DFT results

[PBEsol] Hg4SSe3 (space group Pmm2, orthorhombic), neutral Se-on-S antisite, 32-atom cell, from the pure elements: formation energy E_f = -0.03 eV
[PBEsol] Y7Au2Te2 (space group Imm2, orthorhombic), Al dopant on an Au site, 1 in 6: substitution energy = 1.14 eV
[HSE06] CaMg8Y3 (space group P3m1, trigonal), neutral Y vacancy defect (next to 3 Ca, 12 Mg and 1 Y), 36-atom cell: electronic DOS in a window of about ±0.4 eV centered on the Fermi energy = 0.714 states/eV per atom
[LDA] LaYNiCu (space group Amm2, orthorhombic) (remark: doubtful): mean Fermi speed = 3.099 10⁵ m/s
[PBEsol] Co3Al3Si (space group R-3m, rhombohedral), neutral Si-on-Co antisite, 28-atom cell: electronic DOS in a window of about ±0.4 eV centered on the Fermi energy = 0.552 states/eV per atom, degree of spin polarisation around E_F = -0.36 %, total magnetic moment per cell = 0.821 Bohr magnetons, largest single-site spin moment (m_max) = 0.132 Bohr magnetons
[LDA (VWN)] AgAl(001) slab (space group Fd-3m, cubic), 10.0 Å film (remark: doubtful: it includes the strain energy of another functional's geometry): surface energy γ = 1.29 J m⁻²
[r²SCAN] In4Ga11GeP4Sb12 (space group Cm, monoclinic): electronic DOS in a window of about ±0.4 eV centered on the Fermi energy = 0.107 states/eV per atom
[r²SCAN] HfTa4Ir5(110) slab (space group P4/mmm, tetragonal), 8.1 Å film: E_vac − E_F = 4.45 eV
[r²SCAN] GdScGe (space group I4/mmm), (001) surface, 15.5 Å film: electronic DOS in a window of about ±0.2 eV centered on the Fermi energy = 0.563 states/eV per atom, degree of spin polarisation around E_F = 70.35 %, largest single-site spin moment (m_max) = 7.046 Bohr magnetons
[AM05] Sc3CoAl3Sn2 (space group P31m, trigonal): electronic DOS in a window of about ±0.4 eV centered on the Fermi energy = 0.467 states/eV per atom
[PBEsol] Zr3AlC2 MAX phase, Zn dopant on an Al site, 1 in 6: electronic DOS in a window of about ±0.4 eV centered on the Fermi energy = 0.382 states/eV per atom
[r2SCAN+SOC] ZrCu3(0001) slab (space group P6_3/mmc, hexagonal), 4.2 Å film: E_vac − E_F = 4.12 eV
[DD-r2SCANH] RbNaCuP (space group P2_1/m, monoclinic), neutral P vacancy defect, 32-atom cell: theoretical maximum gap around the Fermi energy = 0.859 eV, total magnetic moment per cell = 1 Bohr magnetons
[OFR2] Nb2MoAl3N6 (space group P3m1), neutral H interstitial, 48-atom cell (remark: doubtful: the cells may differ in a second way, such as a distortion that only some of them made, so their differences needn't come from the stated change): electronic DOS in a window of about ±0.4 eV centered on the Fermi energy = 0.379 states/eV per atom
[HSE06] CrSeI (space group P2_1/m, monoclinic), two-dimensional structure, 2 layers: directionally averaged hole effective mass (harmonic mean) = 0.746 m₀, largest single-site spin moment (m_max) = 3.197 Bohr magnetons
[PET-OMat-S (machine-learned potential)] Mg7ZnSeTe7 (space group Pmm2, orthorhombic): G_Hill = 12.37 GPa, polycrystalline Young's modulus (Hill) = 33.31 GPa, highest zone-center phonon frequency of the computed cell = 282.8 cm⁻¹, mixing enthalpy with respect to Pmm2 Mg8SeTe7 and Pmm2 Zn8SeTe7 = 4.737 meV per atom, Poisson's ratio (Hill) = 0.346, polycrystalline longitudinal elastic wave velocity v_l = 3.714 km/s
[rSCAN] ilmenite-type NaMnCl3, neutral Cl vacancy defect, 30-atom cell: total magnetic moment per cell = 29 Bohr magnetons, largest single-site spin moment (m_max) = 4.489 Bohr magnetons
[HSE06] Mo2Si5C7 (space group R3m, rhombohedral), P dopant on a Si site (site 4 of 5), 5% P: electronic DOS in a window of about ±0.4 eV centered on the Fermi energy = 0.168 states/eV per atom
[r2SCAN+D3(BJ)] CsAgCl2 (space group P4/nmm), (100) surface, 9.9 Å film: ionisation energy = 5.57 eV
[LDA] SrMg5In6 (space group Cmmm, orthorhombic) (remark: doubtful: it includes the strain energy of another functional's geometry): formation enthalpy = -0.20 eV per atom
[PBEsol] Ba4SnTe3S12 (space group Pm, monoclinic): volume per atom = 26.0 Å^3/atom
[MACE-MPA-0 (machine-learned potential)] chalcopyrite ZnGeN2(110) slab, 9.6 Å film: surface energy γ = 1.64 J m⁻²
[LDA] RbMg4Sb3 (space group R-3m, rhombohedral), neutral Rb interstitial, 32-atom cell (remark: doubtful): total magnetic moment per cell = 0.316 Bohr magnetons, largest single-site spin moment (m_max) = 0.012 Bohr magnetons
[PBEsol] Ca2RuPt3Si4 (space group P-4m2, tetragonal), neutral Pt vacancy defect (5-fold site), 30-atom cell, from the pure elements: formation energy E_f = 2.84 eV